When Zn on B's site in cubic BAs in F-43m (charge -1) is calculated with hybrid DFT (HSE06), the Zn–As interatomic distance (4 closest As neighbours) is 2.26 Å and the k_stretch(Zn–As) for the 4 nearest As atoms is 11.0 eV/Å².